## amorphous Al2O3 with 7.2 OH per nm², reaction O-H* + MoO2Cl2 → O-MoO2Cl* + HCl at a full inhibitor layer of butylphosphonic acid (bound by BuPO3H2 + OH* → PC4H10O3* + H2O; 5.4 per nm²), 1.11 nm² cell, gas at 10 Pa
transition-state theory on r2SCAN+rVV10 results
remark: not checked against measurements; from a constrained structure, not a true saddle; one patch of a glass that a learned potential made; the final products' energy is unknown; the reference layer relaxed to a lower form; the slab has a lower form; with estimated vibrations
log10 of the net rate per site in s⁻¹, ignoring competing reactions (250 °C): -50.1
log10 of the net rate per site in s⁻¹, ignoring competing reactions (400 °C): -39.0
log10 of the net rate per site in s⁻¹, ignoring competing reactions (550 °C): -31.9

## bare Ru(0001) slab, reaction [C2H3O2]* + HfCpCl3 → Cl* + [C2H3O2]Hf(C5H5)Cl2* (HfCpCl3 = trichloro(cyclopentadienyl)hafnium) at a full inhibitor layer of acetic acid (bound by AcOH → C2H3O2* + ½ H2; 7.6 per nm²), 1.57 nm² periodic slab, gas held at 10 Pa
transition-state theory on rev-vdW-DF2//r2SCAN+rVV10 results
remark: not checked against measurements; a higher saddle may lie on the way; a product has no bond to the surface, and might desorb; with estimated vibrations
log10 of the net rate per site in s⁻¹, ignoring competing reactions (150 °C): -28.8
log10 of the net rate per site in s⁻¹, ignoring competing reactions (250 °C): -23.7
log10 of the net rate per site in s⁻¹, ignoring competing reactions (350 °C): -20.2

## dimerized Si(100)-(2×1) surface saturated with one H atom per dimer atom, reaction RuCpEt(CO)2 → Ru(C5H5)(CO)2* + Et* (opening one of the surface's Si-Si bonds; RuCpEt(CO)2 = dicarbonyl(cyclopentadienyl)(ethyl)ruthenium), 1.18 nm² periodic slab, gas held at 10 Pa
transition-state theory on optB88-vdW//r2SCAN+rVV10 results
remark: r2SCAN+rVV10 missed its lab check on sticking probabilities; with estimated vibrations
log10 of the net rate per site in s⁻¹, ignoring competing reactions (150 °C): -17.9
log10 of the net rate per site in s⁻¹, ignoring competing reactions (250 °C): -14.5
log10 of the net rate per site in s⁻¹, ignoring competing reactions (350 °C): -12.2
log10 of the net rate per site in s⁻¹, ignoring competing reactions (450 °C): -10.6

## hydroxylated (0001) surface of hexagonal La2O3 with 10.0 OH groups per nm², reaction aniline → NHPh* + H* (by N-H scission), 1.20 nm² periodic slab, gas held at 10 Pa
transition-state theory on ωB97M-V//r2SCAN+rVV10 results
remark: r2SCAN+rVV10 missed its lab check on sticking probabilities; includes a rearrangement of the surface; the product can fall back, so it assumes a further step that takes 1 s; the product is barely a minimum; the slab has a lower form; the surface has many forms, and lower ones may exist; with estimated vibrations
log10 of the net rate per site in s⁻¹, ignoring competing reactions (150 °C): -6.3
log10 of the net rate per site in s⁻¹, ignoring competing reactions (250 °C): -7.7
log10 of the net rate per site in s⁻¹, ignoring competing reactions (350 °C): -8.8
log10 of the net rate per site in s⁻¹, ignoring competing reactions (450 °C): -9.5

## amorphous InGaZnO4 with 6.9 OH per 100 Å² of surface, reaction [C4H9S]* + MoO2Cl2 → Cl* + [C4H9S]MoO2Cl at a full inhibitor layer of butanethiol (bound by BuSH + OH* → C4H9S* + H2O; 5.2 per nm²), 1.16 nm² periodic slab, gas held at 10 Pa
transition-state theory on HSE06-D3(BJ)//r2SCAN+rVV10 results
remark: not checked against measurements; from a constrained structure, not a true saddle; one patch of a glass that a learned potential made; the slab has a lower form; the top may be a constrained point on the way into the layer; with estimated vibrations
log10 of the net rate per site in s⁻¹, ignoring competing reactions (250 °C): 0.2
log10 of the net rate per site in s⁻¹, ignoring competing reactions (400 °C): 0.1
log10 of the net rate per site in s⁻¹, ignoring competing reactions (550 °C): 0.0

## amorphous SiO2 with 4.1 OH per 100 Å² of surface, reaction [C2H3O2]* + MoCl5 → Cl* + [C2H3O2]MoCl4 at a full inhibitor layer of acetic acid (bound by AcOH + OH* → C2H3O2* + H2O; 3.4 per nm²), 1.45 nm² periodic slab, gas held at 10 Pa
transition-state theory on rev-vdW-DF2//r2SCAN+rVV10 results
remark: not checked against measurements; from a constrained structure, not a true saddle; one patch of a glass that a learned potential made; the slab has a lower form; with estimated vibrations
log10 of the net rate per site in s⁻¹, ignoring competing reactions (250 °C): -8.9
log10 of the net rate per site in s⁻¹, ignoring competing reactions (400 °C): -7.0
log10 of the net rate per site in s⁻¹, ignoring competing reactions (550 °C): -5.8

## OH-terminated a-Ta2O5 (4.7 groups/nm²) following O–H* + Ru(C5H4C2H5)2(g) → O–Ru(C5H4C2H5)* + C5H5C2H5(g), reaction Ru(EtCp)* + H2 → RuH* + EtCpH, 1.27 nm² periodic slab, gas held at 10 Pa
transition-state theory on HSE06-D3(BJ)//r2SCAN+rVV10 results
remark: not checked against measurements; a lower path may exist; a structure isn't fully relaxed; one patch of a glass that a learned potential made; other bonds change too; the adsorbed molecule has a nearly broken bond; the product can fall back, so it assumes a further step that takes 1 s; the saddle covers only part of the step; the slab has a lower form; with estimated vibrations
log10 of the net rate per site in s⁻¹, ignoring competing reactions (150 °C): -15.0
log10 of the net rate per site in s⁻¹, ignoring competing reactions (250 °C): -14.4
log10 of the net rate per site in s⁻¹, ignoring competing reactions (350 °C): -13.9
log10 of the net rate per site in s⁻¹, ignoring competing reactions (450 °C): -13.7

## amorphous TiO2 with 4.1 OH per 100 Å² of surface, reaction C4H12NSi* + H2O → C4H13NOSi + H* at a full inhibitor layer of bis(dimethylamino)dimethylsilane (bound by SiMe2(NMe2)2 + H* → SiC4H12N* + C2H7N; 2.0 per nm²), 1.46 nm² periodic slab, gas held at 10 Pa
transition-state theory on HSE06-D3(BJ)//r2SCAN+rVV10 results
remark: r2SCAN+rVV10 missed its lab check on layers' densities and losses; one patch of a glass that a learned potential made; the loss may only thin the layer; with estimated vibrations
log10 of the net rate per site in s⁻¹, ignoring competing reactions (150 °C): -7.3
log10 of the net rate per site in s⁻¹, ignoring competing reactions (250 °C): -6.0
log10 of the net rate per site in s⁻¹, ignoring competing reactions (350 °C): -5.1
log10 of the net rate per site in s⁻¹, ignoring competing reactions (450 °C): -4.4

## amorphous HfO2 with 6.7 OH per 100 Å² of surface, reaction O-H* + Ru(tmm)(CO)3 → O-Ru(CO)3(tmm·H)* (Ru(tmm)(CO)3 = tricarbonyl(trimethylenemethane)ruthenium) at a full inhibitor layer of bis(dimethylamino)dimethylsilane (bound by SiMe2(NMe2)2 + H* → SiC4H12N* + C2H7N; 1.7 per nm²), 1.19 nm² periodic slab, gas held at 10 Pa
transition-state theory on HSE06-D3(BJ)//r2SCAN+rVV10 results
remark: not checked against measurements; one patch of a glass that a learned potential made; the product can fall back, so it assumes a further step that takes 1 s; with estimated vibrations
log10 of the net rate per site in s⁻¹, ignoring competing reactions (150 °C): -28.8
log10 of the net rate per site in s⁻¹, ignoring competing reactions (250 °C): -26.0
log10 of the net rate per site in s⁻¹, ignoring competing reactions (350 °C): -24.2

## amorphous Si3N4 with surface densities of 4.3 NH2 and 4.3 NH per nm², reaction N-H* + WOCl4 → N-WOCl3* + HCl, 1.16 nm² periodic slab, gas held at 10 Pa
transition-state theory on HSE06-D3(BJ)//r2SCAN+rVV10 results
remark: r2SCAN+rVV10 missed its lab check on sticking probabilities; includes a surface proton's move; its edge-sharing tetrahedra may be unusually reactive; one patch of a glass that a learned potential made; the saddle may be that of another motion; the slab has a lower form
log10 of the net rate per site in s⁻¹, ignoring competing reactions (150 °C): -0.1
log10 of the net rate per site in s⁻¹, ignoring competing reactions (250 °C): 2.9
log10 of the net rate per site in s⁻¹, ignoring competing reactions (350 °C): 4.0
log10 of the net rate per site in s⁻¹, ignoring competing reactions (450 °C): 4.0

## bare Mo(110) slab, reaction MoCl5 → MoCl4* + Cl* at a full inhibitor layer of butanoic acid (bound by nPrCOOH → C4H7O* + O* + ½ H2; 3.9 per nm²), less one molecule per cell,, 1.54 nm² periodic slab, gas held at 10 Pa
transition-state theory on r2SCAN+rVV10 results
remark: not checked against measurements; other bonds change too; with estimated vibrations
log10 of the net rate per site in s⁻¹, ignoring competing reactions (250 °C): 4.1
log10 of the net rate per site in s⁻¹, ignoring competing reactions (400 °C): 4.1
log10 of the net rate per site in s⁻¹, ignoring competing reactions (550 °C): 4.0

## W native oxide, modeled as a-WO3 with 4.1 OH/nm², reaction Ru(tmm)(CO)3 → C7H5O3Ru* + H* (by C-H scission; Ru(tmm)(CO)3 = tricarbonyl(trimethylenemethane)ruthenium), 1.46 nm² periodic slab, gas held at 10 Pa
transition-state theory on r2SCAN+rVV10 results
remark: this method missed its lab check on sticking probabilities; one patch of a glass that a learned potential made; the product can fall back, so it assumes a further step that takes 1 s; with estimated vibrations
log10 of the net rate per site in s⁻¹, ignoring competing reactions (150 °C): -24.0
log10 of the net rate per site in s⁻¹, ignoring competing reactions (250 °C): -22.1
log10 of the net rate per site in s⁻¹, ignoring competing reactions (350 °C): -20.8
log10 of the net rate per site in s⁻¹, ignoring competing reactions (450 °C): -19.8